## TlTbP$_2$Se$_6$ (P2$_1$, monoclinic)
HSE06+D3 results
density: 6.05 g/cm³
energy above competing phases: -52 meV/atom

## CsRbInGa2 (I4/mmm)
r²SCAN results
computed least direct gap: 0.18 eV

## Rb$_2$CdO$_2$ (Pbcn, orthorhombic)
HSE results
computed band gap: 2.68 eV

## V$_2$WCl$_7$ (C2/m, monoclinic)
r²SCAN+U+rVV10 results
volume: 22.5 Å³ per atom

## Ni$_2$Al$_2$Si (P2/m, monoclinic)
r²SCAN results
formation energy: -0.59 eV per atom

## Cu(AsF$_6$)F (Imma, orthorhombic)
r²SCAN+rVV10 results
computed band gap: 1.56 eV

## Cu3Fe4ScO12 (Im-3)
r²SCAN+U results
volume: 9.8 Å³ per atom

## layered perovskite strontium orthotitanate
HSE results
computed least direct gap: 3.71 eV

## Ba$_2$ZnSe$_2$F$_2$ (P-4m2, tetragonal)
r²SCANh results
volume: 23.4 Å³ per atom

## LiTaN2 (I41/amd)
r²SCAN+rVV10 results
formation energy: -1.32 eV per atom

## Gd$_4$N$_2$Se$_2$S (C2/m, monoclinic)
r²SCAN+rVV10 results
largest atomic moment: 6.84 μB
magnetisation: 0.00 T
lead of parallel spins over the best other order: -5 meV per magnetic atom

## lithium yttrium iodide (R-3, rhombohedral)
r²SCAN+rVV10 results
net magnetic moment: 0.00 μB per atom

## Hf$_2$N$_2$S (P6$_3$/mmc, hexagonal)
HSE results
computed least direct gap: 2.94 eV

## LiRuF$_4$ (Cmmm, orthorhombic)
r²SCAN+rVV10 results
volume: 11.0 Å³ per atom

## Co$_{12}$P$_7$ (P-6, hexagonal)
r²SCAN results
largest atomic moment: 1.11 μB
magnetisation: 0.00 T
size of the spin polarisation at Fermi level: 0.0 %
lead of parallel spins over the best other order: -11 meV per magnetic atom

## TlTaB2O6 (Cc)
HSE results
computed band gap: 5.09 eV

## Co$_4$Be$_3$B (Im-3m, cubic), element: B
PBEsol, harmonic results
lowest optical phonon at Γ (negative if imaginary) by PBEsol: 115 cm⁻¹
highest phonon at Γ without the LO shift by PBEsol: 580 cm⁻¹
lowest phonon among the waves that double the cell (negative if imaginary) by PBEsol: 140 cm⁻¹
most imaginary phonon (negative, or 0 if there is none) by PBEsol: 0 cm⁻¹
top of the phonon spectrum by PBEsol: 580 cm⁻¹
mean phonon frequency by PBEsol: 362 cm⁻¹

## TaRuB (P-62m, hexagonal)
r²SCAN results
volume: 12.2 Å³ per atom

## LiInSiTe$_4$ (I-4, tetragonal)
r²SCAN+rVV10 results
computed band gap: 1.64 eV

## MnFe$_2$Co (F-43m, cubic)
GGA-PBE results
density: 8.22 g/cm³
energy above competing phases: 82 meV/atom
cohesive energy: 4.65 eV/atom
states at Fermi level: 0.81 per eV per atom

## La$_2$MnPtO$_6$ (P2$_1$/c, monoclinic)
r²SCAN+U results
computed least direct gap: 2.00 eV

## iron(II) selenide (I-4m2, tetragonal)
r²SCAN+rVV10 results
density: 5.09 g/cm³
cohesive energy: 4.07 eV/atom
experimental value: FeSe (P4/nmm): density = 6.7 g/cm³ (300 K), cohesive energy = 707 kJ/mol (heats of formation)

## LuAuSe$_2$ (Pnnm, orthorhombic)
HSE results
computed least direct gap: 2.11 eV

## Pr$_2$NiPtO$_6$ (P2$_1$/c, monoclinic)
r²SCAN results
density: 8.53 g/cm³
energy above competing phases: -21 meV/atom

## LuAlF6 (Fm-3m)
r²SCAN0 results
computed band gap: 10.78 eV

## FeTiBr$_4$ (P2/m, monoclinic)
r²SCAN+U results
formation energy: -1.16 eV per atom

## magnesium metaborate (P2$_1$, monoclinic)
r²SCAN0 results
net magnetic moment: 0.00 μB per atom

## Tb$_2$PdAg (Fm-3m, cubic)
GGA-PBE results
remark: 4f moments left out
net magnetic moment: 0.00 μB per atom

## Cs$_2$PdSb$_2$ (Cmcm, orthorhombic)
r²SCAN results
volume: 40.0 Å³ per atom

## aluminium oxychloride (F-43m, cubic)
GGA-PBE results
formation energy: -2.06 eV per atom
experimental value: AlOCl (orthorhombic): formation enthalpy = -793.3 kJ/mol (298 K)

## KMgP (P2$_1$3, cubic)
HSEsol results
computed least direct gap: 2.06 eV
density: 1.93 g/cm³
energy above competing phases: 177 meV/atom

## Be2TiN2 (P63/mmc)
GGA-PBE results
formation energy: -1.14 eV per atom